First-principles data

According to PBE0-D3(BJ)//ωB97X-D3(BJ), the gas-phase dissociative electron attachment e⁻ + BHMeCl → BMeCl⁻ + H (remark: not checked against measurements) has a thermodynamic threshold energy at 0 K of 3.81 eV.

According to PBE0-D3(BJ)//ωB97X-D3(BJ), the gas-phase dissociative electron attachment e⁻ + Ti(C5Me5)(OMe) → Ti(C5Me5) + OCH3⁻ (remark: not checked against measurements; a ground state's spin is unsure) has a thermodynamic threshold energy at 0 K of 3.45 eV.

According to PBE0-D3(BJ)//ωB97X-D3(BJ), dissociative electron attachment to gas-phase Au(OH) giving Au⁻ + OH (remark: not checked against measurements) has a thermodynamic threshold energy at 0 K of 0.19 eV.

According to ωB97M-V//ωB97X-D3(BJ), the gas-phase dissociative electron attachment e⁻ + SeMe(SH) → SeMe⁻ + SH (remark: not checked against measurements) has a thermodynamic threshold energy at 0 K of 0.71 eV.

At the CCSD(T)//ωB97X-D3(BJ) level, the formation of the SiHFCl⁺/Br⁻ ion pair in electron collisions with free SiHFClBr molecules (remark: not checked against measurements) shows a thermodynamic threshold energy at 0 K of 8.84 eV.

According to CCSD(T)//ωB97X-D3(BJ), gas-phase dissociative attachment (e + AlH2(NH3) → NH3 + AlH2⁻) (remark: not checked against measurements) has a thermodynamic threshold energy at 0 K of -0.13 eV.

According to PBE0-D3(BJ)//ωB97X-D3(BJ), the gas-phase dissociative electron attachment e⁻ + guan → (CH3)2NCNCH(CH3)2 + NiPr⁻ (parent molecule: the neutral radical of the N,N'-diisopropyl-2-dimethylamidoguanidinato ligand) (remark: not checked against measurements) has a thermodynamic threshold energy at 0 K of 3.00 eV.

According to r²SCAN-D4//ωB97X-D3(BJ), the gas-phase dissociative ionization e⁻ + ZnMe(OAc) → ZnMe⁺ + OAc + 2 e⁻ (remark: not checked against measurements) has a thermodynamic threshold energy at 0 K of 11.64 eV.

According to r²SCAN-D4//ωB97X-D3(BJ), the gas-phase dissociative ionization e⁻ + IrMeF → IrMe⁺ + F + 2 e⁻ (remark: not checked against measurements; a ground state's spin is unsure) has a thermodynamic threshold energy at 0 K of 12.52 eV.

According to B2GP-PLYP-D3(BJ)//ωB97X-D3(BJ), the reaction CHI(g) + e⁻ → CH⁺(g) + I(g) + 2e⁻ (remark: this method's mean absolute error is over its lab check's limit; a ground state's spin is unsure) has a thermodynamic threshold energy at 0 K of 13.39 eV.

At the PBE0-D3(BJ)//ωB97X-D3(BJ) level, the gas-phase dissociative electron attachment e⁻ + Mo(O)Et → MoEt⁻ + O (remark: not checked against measurements) shows a thermodynamic threshold energy at 0 K of 5.52 eV.

At the PBE0-D3(BJ)//ωB97X-D3(BJ) level, the gas-phase dissociative ionization e⁻ + ZrCl3(SMe) → ZrCl2(SMe) + Cl⁺ + 2 e⁻ (remark: not checked against measurements) shows a thermodynamic threshold energy at 0 K of 17.93 eV.